Relaxed structures from a DFT study of Hf(NMe2)4 adsorbed on fluorinated bixbyite In2O3(111), with 10.1 F per nm²

They can include metastable forms and reference structures, such as a clean host or a free molecule. Learned potentials proposed many of the starting structures, and made any amorphous part.

A slab (C8F18H24HfIn48N4O63), relaxed in r2SCAN+rVV10 with the first 40 atoms held:
166
Lattice="14.3236 0 0 -7.1618 12.4046 0 0 0 33" pbc="T T F"
O -0.072 6.263 5
O 1.769 9.211 5
O -1.705 9.331 5
O 3.417 6.011 5.369
O -3.668 6.436 5.37
O 0.243 12.359 5.369
O 10.505 0.03 5.508
O 8.788 2.981 5.468
O 1.933 3.287 5.507
O 5.347 3.3 5.468
O 7.343 6.12 5.468
O 9.039 9.083 5.508
In -0.003 8.268 5.784
In 6.966 1.944 5.857
In 9.152 5.06 5.857
In 5.36 5.396 5.857
In -1.804 5.543 5.966
In 3.259 8.071 5.965
In -1.462 11.191 5.966
In 10.611 2.016 6.104
In 3.6 2.203 6.105
In 1.517 5.307 6.093
In 7.268 8.181 6.105
In -3.327 8.433 6.094
In 1.802 11.065 6.093
In 0.326 2.225 6.333
In -5.4 11.005 6.333
In 5.066 11.575 6.333
O 1.904 0.682 6.372
O 12.775 1.308 6.37
O 6.798 10.41 6.373
O 5.116 0.781 6.595
O 11.085 4.04 6.595
O 5.277 7.579 6.595
O -0.346 4.232 6.854
O 3.665 9.989 6.854
O -3.326 10.585 6.854
O 1.596 7.308 7.069
O -1.633 7.364 7.07
O 0.03 10.133 7.069
O 7.263 2.167 7.941
O 5.44 5.056 7.936
O 8.793 5.114 7.927
O 10.524 1.801 8.248
O 3.47 2.377 8.217
O 7.442 8.165 8.244
O 1.93 4.922 8.348
O -3.951 8.234 8.326
O 1.973 11.639 8.415
O 0.327 2 8.493
O -5.617 11.143 8.471
O 5.298 11.679 8.474
In 2.08 0.843 8.795
In 5.393 1.266 8.762
In 12.579 1.356 8.781
In 10.5 3.989 8.768
In 5.604 7.095 8.809
In 6.856 10.191 8.802
In 7.158 4.06 8.939
In -3.601 10.244 8.931
In 0.041 4.196 8.966
In 3.547 10.377 9.024
In 3.788 4.294 9.125
In 8.909 6.908 9.135
In 1.775 7.001 9.111
In -2.082 7.345 9.104
In 0.233 10.512 9.156
In 8.717 1.134 9.289
O -3.226 12.285 9.419
O -1.906 3.426 9.503
O -1.6 9.442 9.501
O -0.263 6.337 9.582
O 5.152 9.084 9.551
O 3.807 6.479 9.741
O 1.832 9.062 9.723
O 6.847 0.111 9.768
O 10.767 5.877 9.773
O 5.498 3.103 9.912
O 8.895 3.209 10.002
O 7.082 5.881 9.982
O 1.866 0.899 10.923
O 12.848 0.953 10.861
O 7.24 10.416 10.896
O 0.218 4.103 11.123
O -3.856 10.092 11.052
O 3.277 4.155 11.195
O 8.814 7.509 11.19
O 3.645 10.861 11.196
F 1.714 6.541 11.327
O 8.963 0.82 11.474
O -2.044 7.425 11.451
O 0.124 10.509 11.488
In -1.487 2.973 11.608
F 5.775 7.408 11.592
In -1.71 9.426 11.648
In -3.653 12.171 11.584
In 0.181 0.022 11.693
In 5.33 9.54 11.75
In -0.35 6.178 11.777
In 4.899 2.998 11.938
In 3.807 6.383 11.908
In 10.527 6.404 11.941
In 1.95 9.514 11.897
O 5.1 0.975 11.97
In 9.166 2.927 12.127
In 7.401 6.051 12.089
In 8.781 9.366 12.124
In 7.037 0.127 12.162
F 7.028 2.875 12.344
In 10.934 0.226 12.369
O 11.123 2.334 12.432
F -2.134 4.983 12.376
F 5.471 5.011 12.457
O 9.169 4.963 12.456
O 3.596 8.411 12.461
In 1.725 3.764 12.571
F 0.221 8.146 12.597
F 5.787 11.545 12.814
F 0.204 2.092 12.898
F -2.299 10.938 12.886
F -5.386 11.434 12.935
F -4.062 8.215 13.231
F 6.964 9.172 13.154
F 3.197 2.528 13.34
F 1.948 11.121 13.446
F 0.339 5.131 13.482
F 2.927 5.354 13.495
F 8.98 1.799 14.02
F 7.236 6.555 13.979
N 6.881 0.205 14.433
H 5.178 1.478 14.547
H 6.744 2.33 14.488
N 11.088 0.089 14.603
H 4.207 10.377 14.643
H 12.847 1.286 14.725
H -0.688 10.542 14.788
C 6.224 1.458 14.871
H 11.318 2.178 14.872
H 2.42 9.31 14.858
H -2.106 11.605 14.905
H 5.659 11.312 15.014
C 11.827 1.253 15.13
C 4.577 11.275 15.14
C -1.038 11.525 15.101
Hf 8.963 0.045 15.252
H 0.976 8.73 15.701
C 1.903 9.315 15.816
H 6.224 1.51 15.967
H 8.354 3.004 16.005
H 11.907 1.181 16.22
H 4.362 11.176 16.21
H -0.9 11.608 16.184
N 1.623 10.659 16.284
H 2.536 8.767 16.528
N 9.125 1.246 16.89
C 8.818 2.667 16.93
H 9.731 3.261 17.081
H 0.059 9.938 17.508
C 0.962 10.565 17.574
H 8.138 2.902 17.761
H 0.662 11.546 17.944
C 9.798 0.857 18.116
H 2.959 12.22 18.078
H 10.685 1.482 18.288
H 1.614 10.101 18.329
H 9.146 0.979 18.994

A slab (C8F18H24HfIn48N4O63), relaxed in r2SCAN+rVV10 with the first 40 atoms held:
166
Lattice="14.3236 0 0 -7.1618 12.4046 0 0 0 33" pbc="T T F"
O -0.072 6.263 5
O 1.769 9.211 5
O -1.705 9.331 5
O 3.417 6.011 5.369
O -3.668 6.436 5.37
O 0.243 12.359 5.369
O 10.505 0.03 5.508
O 8.788 2.981 5.468
O 1.933 3.287 5.507
O 5.347 3.3 5.468
O 7.343 6.12 5.468
O 9.039 9.083 5.508
In -0.003 8.268 5.784
In 6.966 1.944 5.857
In 9.152 5.06 5.857
In 5.36 5.396 5.857
In -1.804 5.543 5.966
In 3.259 8.071 5.965
In -1.462 11.191 5.966
In 10.611 2.016 6.104
In 3.6 2.203 6.105
In 1.517 5.307 6.093
In 7.268 8.181 6.105
In -3.327 8.433 6.094
In 1.802 11.065 6.093
In 0.326 2.225 6.333
In -5.4 11.005 6.333
In 5.066 11.575 6.333
O 1.904 0.682 6.372
O 12.775 1.308 6.37
O 6.798 10.41 6.373
O 5.116 0.781 6.595
O 11.085 4.04 6.595
O 5.277 7.579 6.595
O -0.346 4.232 6.854
O 3.665 9.989 6.854
O -3.326 10.585 6.854
O 1.596 7.308 7.069
O -1.633 7.364 7.07
O 0.03 10.133 7.069
O 7.263 2.162 7.942
O 5.442 5.055 7.936
O 8.796 5.114 7.928
O 10.523 1.803 8.248
O 3.474 2.378 8.217
O 7.442 8.165 8.244
O 1.932 4.921 8.348
O -3.951 8.233 8.325
O 1.971 11.637 8.414
O 0.327 2.002 8.492
O -5.618 11.144 8.47
O 5.297 11.68 8.474
In 2.08 0.844 8.792
In 5.394 1.264 8.765
In 12.579 1.357 8.779
In 10.499 3.989 8.77
In 5.606 7.095 8.81
In 6.854 10.192 8.8
In 7.159 4.06 8.936
In -3.604 10.245 8.928
In 0.042 4.199 8.966
In 3.546 10.379 9.025
In 3.792 4.293 9.125
In 8.911 6.908 9.136
In 1.777 7 9.11
In -2.08 7.346 9.105
In 0.233 10.503 9.157
In 8.719 1.132 9.286
O -3.229 12.286 9.418
O -1.906 3.429 9.498
O 5.15 9.084 9.549
O -1.606 9.444 9.502
O -0.262 6.339 9.584
O 3.81 6.476 9.739
O 1.832 9.06 9.724
O 6.85 0.103 9.768
O 10.77 5.879 9.776
O 5.505 3.102 9.915
O 8.89 3.207 10.003
O 7.085 5.881 9.98
O 1.861 0.904 10.92
O 12.849 0.958 10.858
O 7.238 10.416 10.894
O -3.864 10.096 11.049
O 0.22 4.104 11.121
O 3.284 4.152 11.195
O 8.818 7.511 11.191
O 3.637 10.864 11.197
F 1.719 6.532 11.323
O 8.963 0.816 11.472
O -2.038 7.43 11.459
O 0.114 10.489 11.496
In -1.487 2.977 11.603
F 5.78 7.409 11.587
In -3.662 12.178 11.583
In 0.176 0.021 11.688
In -1.737 9.437 11.651
In 5.324 9.539 11.748
In -0.343 6.182 11.783
O 5.104 0.971 11.949
In 4.905 2.995 11.94
In 3.812 6.377 11.908
In 10.531 6.404 11.94
In 1.952 9.506 11.901
In 7.039 0.116 12.14
In 9.154 2.926 12.127
In 7.405 6.054 12.088
In 8.775 9.367 12.125
In 10.931 0.23 12.378
O 11.115 2.341 12.411
F 7.022 2.855 12.387
F -2.13 4.987 12.379
F 5.48 5.01 12.454
O 9.169 4.963 12.455
O 3.6 8.403 12.454
In 1.727 3.758 12.567
F 0.243 8.132 12.618
F 5.766 11.543 12.797
F 0.199 2.09 12.897
F -2.34 10.947 12.899
F -5.397 11.438 12.933
F -4.055 8.225 13.227
F 6.959 9.181 13.154
F 3.198 2.515 13.332
F 0.344 5.123 13.483
F 2.933 5.345 13.494
F 1.978 11.099 13.459
F 8.989 1.788 14.017
F 7.248 6.574 13.975
N 6.91 0.087 14.397
H 5.139 1.267 14.49
N 11.109 0.168 14.629
H 6.667 2.19 14.578
H -0.533 10.384 14.601
H 12.841 1.402 14.781
H 11.3 2.274 14.789
H 4.267 10.468 14.788
C 6.163 1.273 14.877
H 1.264 9.319 14.887
C -0.885 11.317 15.042
H -1.969 11.35 14.963
H 5.734 11.45 14.963
C 11.801 1.373 15.13
C 4.667 11.402 15.185
Hf 8.977 0.041 15.255
H 2.644 8.748 15.827
C 1.714 9.333 15.879
H 6.106 1.258 15.97
H 9.493 3.005 15.982
H -0.628 11.303 16.11
H 11.821 1.361 16.227
N 1.963 10.684 16.344
H 4.556 11.383 16.273
H 1.034 8.796 16.557
N 8.694 1.259 16.862
C 8.972 2.688 16.883
H 8.043 3.27 16.953
H 3.448 9.978 17.668
C 2.555 10.62 17.667
H 9.591 2.954 17.751
H 2.849 11.609 18.02
C 7.974 0.889 18.067
H 0.521 12.243 18.05
H 7.061 1.493 18.176
H 1.858 10.19 18.402
H 8.578 1.06 18.97

A slab (C8F18H24HfIn48N4O63), relaxed in r2SCAN+rVV10 with the first 40 atoms held:
166
Lattice="14.3236 0 0 -7.1618 12.4046 0 0 0 33" pbc="T T F"
O -0.072 6.263 5
O 1.769 9.211 5
O -1.705 9.331 5
O 3.417 6.011 5.369
O -3.668 6.436 5.37
O 0.243 12.359 5.369
O 10.505 0.03 5.508
O 8.788 2.981 5.468
O 1.933 3.287 5.507
O 5.347 3.3 5.468
O 7.343 6.12 5.468
O 9.039 9.083 5.508
In -0.003 8.268 5.784
In 6.966 1.944 5.857
In 9.152 5.06 5.857
In 5.36 5.396 5.857
In -1.804 5.543 5.966
In 3.259 8.071 5.965
In -1.462 11.191 5.966
In 10.611 2.016 6.104
In 3.6 2.203 6.105
In 1.517 5.307 6.093
In 7.268 8.181 6.105
In -3.327 8.433 6.094
In 1.802 11.065 6.093
In 0.326 2.225 6.333
In -5.4 11.005 6.333
In 5.066 11.575 6.333
O 1.904 0.682 6.372
O 12.775 1.308 6.37
O 6.798 10.41 6.373
O 5.116 0.781 6.595
O 11.085 4.04 6.595
O 5.277 7.579 6.595
O -0.346 4.232 6.854
O 3.665 9.989 6.854
O -3.326 10.585 6.854
O 1.596 7.308 7.069
O -1.633 7.364 7.07
O 0.03 10.133 7.069
O 7.236 2.215 7.921
O 5.417 5.048 7.944
O 8.796 5.162 7.922
O 10.544 1.823 8.211
O 3.45 2.377 8.226
O 7.462 8.171 8.232
O 1.979 11.613 8.343
O 1.898 4.894 8.418
O -3.918 8.305 8.379
O 0.309 2.012 8.514
O -5.61 11.153 8.497
O 5.314 11.669 8.463
In 12.574 1.345 8.745
In 2.052 0.843 8.805
In 5.358 1.286 8.75
In 10.509 4.048 8.75
In 5.612 7.075 8.797
In 6.855 10.18 8.781
In 7.162 4.096 8.936
In -0.017 4.204 9.021
In -3.579 10.311 8.988
In 3.552 10.318 8.957
In 8.729 1.161 9.078
In 1.727 6.971 9.126
In 8.934 6.955 9.137
In -2.039 7.385 9.139
In 0.254 10.482 9.129
In 3.775 4.274 9.181
O -1.947 3.389 9.534
O 5.173 9.035 9.514
O 6.858 0.103 9.644
O -1.593 9.485 9.567
O -3.269 12.367 9.561
O -0.293 6.287 9.685
O 1.819 9.036 9.717
O 10.788 5.94 9.755
O 3.807 6.429 9.764
O 5.509 3.108 9.918
O 8.914 3.258 9.956
O 7.09 5.906 9.982
O 12.703 0.9 10.852
O 7.188 10.418 10.912
O 1.702 0.955 10.952
O 3.703 10.803 11.014
O 9.1 0.859 11.141
O 8.819 7.548 11.201
O -3.817 10.216 11.167
O 3.274 3.943 11.309
O 0.137 3.966 11.277
F 1.722 6.345 11.278
O 0.155 10.577 11.521
In -1.663 2.909 11.64
F 5.829 7.413 11.613
O -1.97 7.486 11.567
In -1.712 9.514 11.732
In 5.344 9.513 11.732
In -3.607 12.298 11.78
In 7.183 12.332 11.767
In 7.215 0.215 11.854
In 3.777 6.493 11.883
In 10.56 6.489 11.922
In 2.009 9.606 11.884
O 5.332 1.027 12.003
In 5.055 3.055 11.988
In -0.289 6.131 11.986
In 10.886 0.184 12.068
In 1.696 2.831 12.078
In 9.147 2.955 12.068
F 7.077 3.686 12.111
F -2.224 4.923 12.104
In 7.427 5.973 12.08
In 8.797 9.389 12.162
O 3.636 8.487 12.449
O 9.288 4.996 12.465
F 0.448 8.207 12.495
F 5.217 5.173 12.636
O 11.022 2.198 12.676
F -5.481 11.459 12.947
F 5.498 11.564 12.949
F -0.079 1.743 12.957
F 3.057 1.566 13.118
F -2.202 11.015 13.073
F 6.972 9.245 13.184
F 2.34 11.336 13.213
F 7.943 1.608 13.315
F -4.074 8.264 13.282
F 2.673 6.179 13.634
F 1.604 3.748 13.962
F 7.259 6.521 13.967
H -0.802 3.733 14.163
N -0.29 5.806 14.202
H 4.711 3.389 14.277
H -2.2 4.817 14.349
H -1.929 7.195 14.352
C -1.149 4.666 14.608
H -0.313 7.888 14.637
C -0.934 7.008 14.785
H 3.074 8.169 14.881
H 5.537 5.799 15.002
H 3.471 2.689 15.333
C 4.274 3.422 15.334
Hf 1.793 5.364 15.316
H 1.736 9.155 15.497
H 0.414 2.501 15.677
H -1.102 4.541 15.695
N 3.831 4.723 15.651
C 2.471 8.38 15.764
C 4.908 5.647 15.897
H -1.088 6.865 15.859
H 5.111 3.083 15.958
H 4.522 6.616 16.211
N 1.812 7.183 16.262
H 3.124 8.819 16.532
C 0.665 2.732 16.712
H 5.585 5.269 16.676
N 1.219 4.06 16.838
H 1.379 1.974 17.067
H 0.322 8.331 17.22
H -0.244 2.617 17.321
C 1.018 7.507 17.431
H 0.43 6.65 17.766
C 1.69 4.291 18.191
H 2.213 5.245 18.27
H 1.653 7.829 18.27
H 2.389 3.501 18.499
H 0.859 4.291 18.911
